ordered ZnTe0.5Se0.5 (R3m), substitutional arsenic impurity at the selenium site (As_Se) by a hydrogen-like model (on r²SCAN+rVV10's band mass) (remark: a hydrogen-like estimate) => defect's acceptor level, above the valence-band top 0.06 eV, defect's deepest level, from the nearer band edge 0.06 eV